When NaSrTa2O6 (Cmmm, orthorhombic) is calculated with GGA-PBEsol, the average DOS within approximately ±0.2 eV of the Fermi level is 0.171 states/eV per atom.